First-principles data

## Si(100)-(2×1):H with one H per dimer atom, SiH3(NSi2H6) adsorbed, cell footprint 1.18 nm²
r2SCAN+rVV10 results
minimum Si(molecule)–H(surface) distance: 2.85 Å